{"formula": "interstitial O near the interface of amorphous HfO2 on monolayer WS2", "case": "0.3 Å into the monolayer WS2 from interface 1, bonded to 3 Hf at charge +1, bonded to 3 Hf at charge -2", "xc": "HSE06+D3(BJ)", "remark": "one site in one model; the defect moves or rebonds away from this site; its depth differs with its charge; this method missed its lab check", "Fermi-contact term A_iso for O-17, atom of highest spin density, q = +1 [MHz]": -52.8}
{"formula": "fcc Ir Σ3(112)[1-10] symmetric tilt GB with Mn solute", "case": "substitutional at Ir site, 5.52 solute atoms/nm²", "xc": "DFT (PBEsol)", "magnetic moment at the Mn solute site [μ_B]": 2.65}
{"formula": "wurtzite GaN", "sg": "P63mc", "case": "Al on Ga's site next to Mn on Ga's site, charge -1, spin 5/2, about C1 symmetry, nucleus: Al with 4 N at 1.85 to 1.91 Å, part of the defect, 3.18 Å from the atom with the most spin", "xc": "hybrid DFT (HSE06)", "quadrupole coupling constant CQ(²⁷Al) [MHz]": -3.97, "electric field gradient asymmetry parameter": 0.31, "∫(ρ↑ − ρ↓) dV over the atom's Voronoi cell [electrons]": 0.010, "l = 0 projected spin population in the atom's PAW sphere [electrons]": 0.001, "local p-channel spin population (PAW-sphere projection) [electrons]": 0.002, "d-projected spin magnetization within the atom's PAW sphere [electrons]": 0.002}
{"formula": "the gas-phase protolysis Mo(CH2CHCH2)Cp(CO)2 + CH3CH(CH3)OH → Mo(CH3CH(CH3)O)Cp(CO)2 + CH3CHCH2", "xc": "ωB97M-V//ωB97X-D3(BJ)", "Eckart transmission coefficient for the highest-energy transition state at 100 °C": 3.3, "Eckart transmission coefficient for the highest-energy transition state at 200 °C": 2, "Eckart transmission coefficient for the highest-energy transition state at 300 °C": 1.6, "Eckart transmission coefficient for the highest-energy transition state at 400 °C": 1.4}
{"formula": "α-cristobalite SiO2(101) with OSiMe3 and OH coverages of 2.4 and 2.4 nm⁻²", "case": "Si atom (bonded to 2 Cl, and to O of the surface) of intact adsorbed SiCl2, adsorbed at a surface density of 0.61 × 10¹⁴ per cm²", "xc": "HSE06 ΔSCF on r2SCAN+rVV10 geometries", "remark": "its lab check passed, but had no case like this; one of several forms of this termination; at best metastable, as a reacted form is lower", "Si 2p3/2 binding energy (referenced to the vacuum level of the adsorbate-free surface, calibrated to one measured line) [eV]": 107.14, "Si 2p3/2 chemical shift referenced to the substrate's own Si 2p3/2 line [eV]": -0.73}
{"formula": "CdI2-type HfS2", "case": "Pt on the Hf site, Δμi = 0 for all elements, relative to the elemental phases", "xc": "hybrid DFT (HSE06)", "remark": "a hybrid suits this metal reservoir poorly; not checked against measurements", "defect formation enthalpy with the Fermi energy at midgap [eV]": 4.61, "most stable charge state with the Fermi level at midgap [e]": 0.00, "E_form at the VBM (q = 0) [eV]": 4.61, "E_form at the VBM (q = -1) [eV]": 6.36}
{"formula": "La-doped tetragonal (P42/nmc) ZrO2 with La on 12.5% of cation sites and compensating vacancies on 3.12% of O sites", "case": "in-plane cell vectors of the polar phase's (111) plane scaled by +2% biaxial strain, own orientation of lowest energy, one special quasi-random Zr28La4O62 cell", "xc": "DFT (LDA)", "remark": "the same calculation in r2SCAN+rVV10 missed its lab check; the tetragonal cell is distorted, and is tetragonal only on average", "ΔE relative to the m-phase film [meV per formula unit]": -73.8}
{"formula": "amorphous InGaZnO4 network", "case": "reaction Ga-O + CH3OH → Ga-OCH3 + H-O of one molecule with one Ga-O bond, one bond chosen for a low-lying TS, d(Ga–O) = 1.84 Å, ∠Ga–O–Ga = 114° and 152° from this bond, 4 O on the attacked Ga, 3 Ga on the leaving O", "xc": "r2SCAN on r2SCAN+rVV10 geometries", "remark": "barely checked against measurements; a learned potential made the glass; other bonds change too; probably about 0.2 eV too low, to judge by coupled cluster on molecules; the search is unsure in glasses with a metal; the attacked bond doesn't fully break; a higher saddle may lie on the way", "transition state energy ETS (referenced to the free gas and pristine glass) [eV]": 1.38}
{"formula": "SiO2 on strain-relaxed Si0.25Ge0.75(001)", "case": "O atom (bonded to 2 Si at 1.61 to 1.68 Å with an angle of 119°; 3.1 Å from the defect's centre; 0.4 Å into the amorphous SiO2 from the interface) at a Ge dangling bond (backed by two Si and one Ge) (charge -1; 0.9 Å into the Si0.25Ge0.75 from the interface) in a stack", "xc": "PBEsol ΔSCF on HSE06 geometries", "remark": "atoms' shifts narrowly missed their lab check; one small model of the interface; the alloy is an ordered stand-in", "O 1s BE shift vs. the same atom without the defect [eV]": -0.47, "initial-state contribution to the O 1s core-level shift relative to the same atom without the defect [eV]": -0.43, "final-state term of ΔEB(O 1s) relative to the same atom in the defect-free model [eV]": -0.04}
{"formula": "(100) LiF", "case": "ligand transfer F* + Si(CH3)3(OCH3) → OCH3* + SiF(CH3)3, which hands OCH3 to a top Li atom (originally bonded to 5 F), surface area of 1.18 nm² per cell", "xc": "ωB97M-V//r2SCAN+rVV10", "remark": "r2SCAN+rVV10 missed its lab check on barriers; a lower path may exist; a surface atom is also pulled from its site; the product has a lower form", "effective barrier including desorption, defined as the largest rise from any state to a later state [eV]": 3.15}
{"formula": "gas-phase protolysis Ir(acac)(cod) + (CH3)3CNH2 → Ir((CH3)3CNH)(cod) + Hacac", "case": "Hacac: acetylacetone (enol), acac: acetylacetonate, cod: 1,5-cyclooctadiene", "xc": "PBE0-D3(BJ)//ωB97X-D3(BJ)", "remark": "the same calculation in ωB97M-V missed its lab check on transition metals' reaction enthalpies", "enthalpy change of the reaction at 298 K [kJ mol⁻¹]": 138.6}
{"formula": "zincblende SZn", "sg": "No. 216", "case": "Zr on the Zn site", "xc": "G0W0 from r2SCAN + r2SCAN relaxation energies", "remark": "less sure for a partly filled d or f shell; the host's gap may be too narrow; not converged with the cell's size; not checked against measurements", "E(2+/1+) - E_VBM [eV]": 2.08}
{"formula": "a-Si2N2O (NH2: 1.7 nm⁻², OH: 3.4 nm⁻², NH: 3.4 nm⁻²)", "case": "recoil ejection of H from the surface, single trajectory, H bonded to 1 surface O atom and 1.06 Å lower than the highest atom, given 7.368 eV of kinetic energy along the outward normal, 1.18 nm² supercell, T = 0 K", "xc": "r2SCAN molecular dynamics", "remark": "a learned potential made the glass", "atomic-sphere-projected spin magnetic moment of the hydrogen at 1.45 fs into the trajectory [μ_B]": 0.00, "atomic-sphere-projected spin magnetic moment of the hydrogen at 3.05 fs into the trajectory [μ_B]": 0.00, "atomic-sphere-projected spin magnetic moment of the hydrogen at 5.04 fs into the trajectory [μ_B]": 0.00, "atomic-sphere-projected spin magnetic moment of the hydrogen at 9.26 fs into the trajectory [μ_B]": 0.30, "atomic-sphere-projected spin magnetic moment of the hydrogen at 21.58 fs into the trajectory [μ_B]": 0.38}
{"formula": "HfO4Zr", "sg": "No. 7", "case": "W on the Hf site, polar orthorhombic, Hf–Zr ordered on alternate (001) planes, defect charge -2, spin 1, roughly C1-symmetric", "xc": "hybrid DFT (HSE06)", "remark": "this charge is never the stable one", "total spin-up minus spin-down population of the Hf atoms [electrons]": 0.04, "total spin-up minus spin-down population of the O atoms [electrons]": 0.40, "total spin-up minus spin-down population of the W atoms [electrons]": 1.62, "total spin-up minus spin-down population of the Zr atoms [electrons]": -0.05}
{"formula": "half-SH, half-H terminated Ge(100)-(2×1) surface (one of each per dimer, every SH on the same side of the row)", "case": "etch step (*Ge)2(*GeH)Ge(SH) + H2O(g) + H2O(g) → (*Ge)(*GeH)Ge(OH)(SH) + *GeH + H2O(g) (H2O breaking the Ge-Ge back bond, with a second H2O as the proton's relay), site Ge starting with bonds to S at 2.26 Å and to Ge at 2.45, 2.46, 2.50 Å, 1.28 nm² cell", "xc": "r2SCAN+rVV10", "remark": "not checked against measurements", "combined adsorption energy of the two reactant molecules before reaction (negative = exothermic) [eV]": -1.02, "ΔEr from isolated reactants to desorbed products [eV]": 0.68, "overall reaction energy at the most favorable site found, separated reactants to separated products [eV]": 0.49, "energy of the adsorbed products relative to the separated reactants, before desorption [eV]": 0.11}
{"formula": "non-crystalline In-Ga oxide of metal composition In:Ga = 1:1", "case": "In atom (with a share of the trapped electrons; neighbours O at 2.11, 2.20, 2.24 and 2.33 Å; nearest metal In at 2.66 Å; 3.5 Å from the defect) at interstitial H (charge -1; as a hydroxyl; nearest metals Ga at 2.3 Å, Ga at 2.6 Å, In at 2.6 Å, Ga at 2.6 Å and In at 2.7 Å)", "xc": "HSE06 ΔSCF on r2SCAN geometries", "remark": "not checked against measurements; a learned potential made the glass; metals trap two of the electrons, and in HSE06 such forms are almost never as stable as charge +1; includes a lasting rearrangement of the glass; without the cell's charged background, about 0.2 eV higher per unit of positive charge", "ΔEB(In 3d) with respect to the pristine-film In average [eV]": -0.46}